{"formula": "intermetallic MnRhPtAl", "sg": "F-43m, cubic", "xc": "MACE-MPA-0 (machine-learned potential)", "remark": "doubtful: the cell is unstable against strain in DFT", "isotropic shear modulus μ (Hill approximation) [GPa]": 35.40, "Young's modulus (Voigt–Reuss–Hill average) [GPa]": 100.3, "elastic stiffness constant C11 [GPa]": 205.5, "elastic stiffness constant C12 [GPa]": 196.9, "elastic stiffness constant C44 [GPa]": 98.37, "Hill-averaged Poisson ratio": 0.416}
{"formula": "Sc6Se3Si2Te", "sg": "C2, monoclinic", "xc": "PET-MAD-S 1.6 (machine-learned potential)", "isotropic shear modulus μ (Hill approximation) [GPa]": 49.59, "Young's modulus (Voigt–Reuss–Hill average) [GPa]": 120.0, "highest Γ-point phonon frequency of the simulation cell [1/cm]": 352.8, "energy of mixing ΔE_mix (reference states: Sc3SiSe2 and Sc3SiTe2, both in space group Immm) [meV per atom]": 10.82, "Hill-averaged Poisson ratio": 0.210, "longitudinal wave velocity of the polycrystalline aggregate [km s⁻¹]": 5.514}
{"formula": "As4HgIn4S", "sg": "R3m, rhombohedral", "xc": "MACE-MPA-0 (machine-learned potential)", "isotropic shear modulus μ (Hill approximation) [GPa]": 19.03, "Young's modulus (Voigt–Reuss–Hill average) [GPa]": 50.74, "elastic stiffness constant C11 [GPa]": 81.11, "elastic stiffness constant C12 [GPa]": 37.26, "elastic stiffness constant C13 [GPa]": 32.54, "elastic stiffness constant C33 [GPa]": 89.82}
{"formula": "intermetallic BaZn2Ni", "sg": "R-3m, rhombohedral", "xc": "MACE-MPA-0 (machine-learned potential)", "isotropic shear modulus μ (Hill approximation) [GPa]": 20.28, "Young's modulus (Voigt–Reuss–Hill average) [GPa]": 53.14, "elastic stiffness constant C11 [GPa]": 103.3, "elastic stiffness constant C12 [GPa]": 38.23, "elastic stiffness constant C13 [GPa]": 18.99, "elastic stiffness constant C33 [GPa]": 72.45}
{"formula": "Mn2Se4Si", "sg": "Cmmm, orthorhombic", "xc": "MACE-MPA-0 (machine-learned potential)", "isotropic shear modulus μ (Hill approximation) [GPa]": 28.91, "Young's modulus (Voigt–Reuss–Hill average) [GPa]": 72.59, "Hill-averaged Poisson ratio": 0.256, "longitudinal wave velocity of the polycrystalline aggregate [km s⁻¹]": 4.193, "aggregate shear-wave velocity VS [km s⁻¹]": 2.403, "Debye characteristic temperature from elastic data [K]": 285.8}
{"formula": "MgZn5CdSe7", "sg": "Cm", "xc": "MACE-MPA-0 (machine-learned potential)", "isotropic shear modulus μ (Hill approximation) [GPa]": 22.00, "Young's modulus (Voigt–Reuss–Hill average) [GPa]": 57.80, "Hill-averaged Poisson ratio": 0.314, "longitudinal wave velocity of the polycrystalline aggregate [km s⁻¹]": 4.104, "aggregate shear-wave velocity VS [km s⁻¹]": 2.137, "Debye characteristic temperature from elastic data [K]": 243.4}
{"formula": "Al5As3O3", "sg": "Pmm2, orthorhombic", "xc": "SevenNet-0 (machine-learned potential)", "isotropic shear modulus μ (Hill approximation) [GPa]": 20.36, "Young's modulus (Voigt–Reuss–Hill average) [GPa]": 53.89, "Hill-averaged Poisson ratio": 0.324, "longitudinal wave velocity of the polycrystalline aggregate [km s⁻¹]": 5.035, "aggregate shear-wave velocity VS [km s⁻¹]": 2.571, "Debye characteristic temperature from elastic data [K]": 316.1}
{"formula": "BaIrCuZn", "sg": "R3m", "xc": "MACE-MPA-0 (machine-learned potential)", "isotropic shear modulus μ (Hill approximation) [GPa]": 25.66, "Young's modulus (Voigt–Reuss–Hill average) [GPa]": 67.73, "elastic stiffness constant C11 [GPa]": 135.1, "elastic stiffness constant C12 [GPa]": 62.91, "elastic stiffness constant C13 [GPa]": 21.57, "elastic stiffness constant C33 [GPa]": 100.4}